At the r²SCAN level, PbPt<sub>9</sub> [I4/mmm] shows a calculated electronic band gap of 0.0 eV.
According to GGA-PBE, Mn<sub>8</sub>Rb<sub>2</sub>Se<sub>9</sub> [C2/m] has a calculated electronic band gap of 0.6 eV.